With GGA-PBEsol, we obtain for the (010) face of Ba1 Pb4 Se5 (Immm, no. 71) (slab thickness = 6.2 Å) an ionisation energy of 4.21 eV. Calculations on a (101) film of Sr2Sb2Te (about 12 Å thick (on the ordered crystal's own axes), with Bi for the outermost Sb) with HSEsol+SOC yield a computed Eg^dir of 0.373 eV. With r²SCAN, we obtain for the (100) face of orthorhombic antiperovskite Sr3SiO (slab thickness = 3.5 Å) an ionisation energy of 2.51 eV. With GGA-PBEsol, we obtain for Zn4P6N12S (I-43m) a computed largest Eg near the Fermi energy of 4.253 eV and a computed occupied-unoccupied gap of 4.253 eV. With r²SCAN, we obtain for the (100) face of Bi1 Ca1 Rh1 (Pnma, no. 62) (slab thickness = 14.6 Å) an average nearest-neighbor distance of 2.793 angstrom, a separation of the film's two opposite outermost atomic planes of 14.70 angstrom and a shortest interatomic distance of 2.608 angstrom. With WC, we obtain for the neutral V(Cd) defect (site 2 of 3) in Cd6 S5 Se1 (P31m, no. 157) (supercell of 36 atoms) (remark: doubtful: the moment doesn't fit the electron count, so bands are partly filled on this k-mesh) a total magnetic moment per cell of 1.028 Bohr magnetons and a maximum atom-resolved spin moment of 0.191 Bohr magnetons. Calculations on the (100) surface of Sc2InN3 (Pmmn) (9.6 Å film) with BEEF-vdW yield a computed band gap of 0.29 eV. Calculations on Mo1 S8 Ti1 W2 (P3m1, no. 156) with LDA yield a density of states within about 0.4 eV of the Fermi energy of 0.145 states/eV per atom. Calculations on a thin film exposing the (100) face of In5 Nb2 (thickness ≈ 10 Å, Ga substituted for the outermost In) with GGA-PBEsol yield an average nearest-neighbor distance of 2.820 angstrom, a thickness d from the bottommost to the topmost atom of 8.626 angstrom and a nearest-neighbor distance between a substituted site and the rest of the film of 2.671 angstrom. Calculations on the neutral V(Mo) defect in Cu1 Ir1 Mo6 (Pm-3, no. 200) (supercell of 32 atoms) with r²SCAN yield a density of states within about 0.4 eV of the Fermi energy of 0.911 states/eV per atom. Calculations on the (100) face of B1 Ru1 (Immm, no. 71) (slab thickness = 5.8 Å) with HSE (remark: doubtful: it includes the strain energy of another functional's geometry) yield a surface energy σ of 2.81 J/m^2. Calculations on O6 Sb1 Sr1 V1 (Cm, no. 8) with GGA-PBEsol (remark: doubtful) yield a hole effective mass (harmonic mean over directions) of 2.313 m_0. Calculations on the (101) face of Co5 Ge1 Si4 (P4/m, no. 83) (slab thickness = 9.7 Å) with HSE yield a work function of 4.68 eV. With LDA, we obtain for the neutral Si(Ge) defect (site 4 of 7) in Ge7 Si6 Sn3 (R3m, no. 160) (supercell of 48 atoms) a computed occupied-unoccupied gap of 0.000 eV. Calculations on Al2 Pd3 Zn2 (R-3m, no. 166) with MACE-MPA-0 (machine-learned potential) yield a volume of 15.7 Å3/atom. With DD-r²SCANH, we obtain for Al2 Ga2 In1 N5 (Imm2, no. 44) a computed largest Eg near the Fermi energy of 3.599 eV and a computed occupied-unoccupied gap of 3.599 eV. Calculations on a sheet of InGa2Te3 (Cm) (1 layer) with rVV10 yield a computed Eg^dir of 1.235 eV. Calculations on the (11-20) face of Cs1 F6 Fe1 Ga1 (P312, no. 149) (slab thickness = 8.1 Å) with r²SCAN yield a surface energy σ of 0.40 J/m^2. With r²SCAN, we obtain for Co7 Cu1 (Fm-3m, no. 225) a density of states within about 0.4 eV of the Fermi energy of 0.889 states/eV per atom, a spin polarization P close to the Fermi level of -70.78 % and a maximum atom-resolved spin moment of 1.922 Bohr magnetons. Calculations on the (110) face of Al1 Ga1 Sb2 (I-42d, no. 122) (slab thickness = 8.7 Å) with GGA-PBEsol yield a CBM depth below vacuum of 4.12 eV. Calculations on Pd3Te4 (C2/m) with HISS yield a volume of 23.1 Å3/atom. Calculations on Br1 Sb1 Sr2 (R-3m, no. 166) with GGA-PBEsol yield a computed largest Eg near the Fermi energy of 0.932 eV and a computed occupied-unoccupied gap of 0.932 eV. Calculations on Cl1 H4 In1 Na2 O4 (P4/nmm, no. 129) with HSE yield a calculated density of 2.718 g/cm3, an average nearest-neighbor distance of 1.411 angstrom, an a-axis length of 7.878 angstrom, a lattice constant c of 5.203 angstrom and an average bond length from In to its 4 closest atoms of 2.050 angstrom. Calculations on the (001) face of Ca1 Ge1 Mg1 (Pnma, no. 62) (slab thickness = 16.6 Å) with r²SCAN+rVV10 yield a computed Eg^dir of 0.253 eV. With GGA-PBEsol, we obtain for a neutral Si vacancy (next to 5 Fe, 2 Ir and 6 Si) in Fe3IrSi4 (R3) (32-atom cell) a density of states within about 0.4 eV of the Fermi energy of 0.768 states/eV per atom, a spin polarization P close to the Fermi level of -0.25 %, a total magnetic moment per cell of 4.522 Bohr magnetons and a maximum atom-resolved spin moment of 1.393 Bohr magnetons. Calculations on the (001) face of As1 P1 Rh1 (P21/c, no. 14) (slab thickness = 5.5 Å) with optB86b-vdW yield a computed band gap of 0.00 eV. Calculations on the Pb(Mo) defect (site 2 of 2) in Mo2 O9 Zn3 (P21/m, no. 11) (1/4 substitution) with r²SCAN+rVV10 yield a total magnetic moment per cell of 2 Bohr magnetons and a maximum atom-resolved spin moment of 0.844 Bohr magnetons. With HSE, we obtain for Co3 Fe1 Ni6 Pt4 (Pm, no. 6) a computed band gap of 0.00 eV. Calculations on the (100) surface of AcHO2 (P21/m) (17.3 Å film) with r²SCAN+D3(BJ)-ATM (remark: doubtful: it includes the strain energy of another functional's geometry) yield a surface energy σ of 0.65 J/m^2. Calculations on the (111) face of Al2 O1 Y6 (Fm-3m, no. 225) (slab thickness = 10.9 Å) with GGA-PBEsol yield a density of states within about 0.2 eV of the Fermi energy of 1.131 states/eV per atom. Calculations on Hf1 O8 Ti2 W1 (P-4m2, no. 115) with PBEsol+DMFT yield a largest local d moment surviving at long times in the paramagnet of 0.025 Bohr magnetons and a largest unscreened (instantaneous) d-shell local moment of 1.184 Bohr magnetons. Calculations on AgCdHgAlS4 (Ama2) with PET-OMat-S (machine-learned potential) yield a volume of 24.2 Å3/atom.